Task: estimate the HSE06 hybrid DFT result for polar orthorhombic HfO$_{2}$ doped with 12.5% Ce (cation-site basis), dopant-ordered by filling adjacent cation planes perpendicular to the Pca2_1 c axis in turn (cell and ions relaxed to zero stress, Hf$_{28}$Ce$_{4}$O$_{64}$ cell, single-domain state, 1 along the long axis, 3 along P measured from the fluorite phase) (remark: not checked against measurements).
Answer: d$_{33}$ -1.7 pm/V, d$_{31}$ -3.9 pm/V, d$_{32}$ -1.8 pm/V, d$_{15}$ -3.2 pm/V, d$_{24}$ 5.5 pm/V and film piezoelectric modulus d33,f under substrate clamping, along c -3.35 pm/V

Q: What does HSE06 hybrid DFT give for Ce-substituted Pca2₁ HfO$_{2}$, 12.5% of cation sites (fully relaxed (zero stress), one Hf$_{28}$Ce$_{4}$O$_{64}$ SQS realization, single ferroelectric domain, Voigt axes 1 ∥ long lattice vector and 3 ∥ P counted from fluorite) (remark: not checked against measurements)?
A: The d$_{33}$ is -2.0 pm/V, the d$_{31}$ is -4.2 pm/V, the d$_{32}$ is -1.3 pm/V, the d$_{15}$ is -3.6 pm/V, the d$_{24}$ is 5.9 pm/V and the film piezoelectric modulus d33,f under substrate clamping, along c is -3.59 pm/V.

Q: What does HSE06 hybrid DFT give for wurtzite GaN doped with 33.3% Yb on the cation sites (zero stress, single Ga$_{32}$Yb$_{16}$N$_{48}$ SQS, monodomain state) (remark: the same calculation in r2SCAN+rVV10 missed its lab check)?
A: The d$_{33}$ is 14.5 pm/V, the d$_{31}$ is -5.9 pm/V, the d$_{15}$ is -4.0 pm/V and the film piezoelectric modulus d33,f under substrate clamping, along c is 8.14 pm/V.

Q: What does HSE06 hybrid DFT give for polar orthorhombic (Pca21) HfO2 with Lu on 12.5% of the cation sites and Nb on 12.5% of the cation sites (stress-free, one quasi-random Hf24Lu4Nb4O64 cell, single domain, axis 1 the long one and 3 along the polarization as counted from fluorite) (remark: not checked against measurements)?
A: The d$_{33}$ is -1.8 pm/V, the d$_{31}$ is -7.3 pm/V, the d$_{32}$ is -1.8 pm/V, the d$_{15}$ is -5.3 pm/V, the d$_{24}$ is 7.0 pm/V and the film piezoelectric modulus d33,f under substrate clamping, along c is -3.87 pm/V.